Cs₂AgNbS₄ [Fddd]
functional: r²SCAN+rVV10
crystallographic density Dx: 3.89 g/cm³
cohesive energy: 4.21 eV per atom

PbCN₂ [Pnma]
functional: r2SCAN meta-GGA
electronic dielectric constant: 5.75

Hf₂Nb(SH)S₅ [Cm]
functional: r²SCAN+D4
crystallographic density Dx: 5.25 g/cm³
decomposition energy (negative if stable): 136 meV atom⁻¹

ZnSe₂S [Ama2]
functional: r2SCAN meta-GGA
net spin moment: 0.00 μ_B/atom

ZrCu3Si2 [P4/nmm]
functional: r2SCAN meta-GGA
calculated band gap: 0.00 eV

K₂UTiO₆ [C2/m]
functional: r2SCAN meta-GGA
electronic dielectric constant: 4.93
lowest zone-centre optical mode frequency: 69 1/cm
highest Γ-point phonon frequency including LO–TO splitting: 840 1/cm
average polar-mode frequency ⟨ω⟩: 128 1/cm

CaPO3F [P21/m]
functional: r2SCAN meta-GGA
net spin moment: 0.00 μ_B/atom

Sn₂SbAs [R3̄m]
functional: r²SCAN+rVV10
ΔEf: -0.03 eV per atom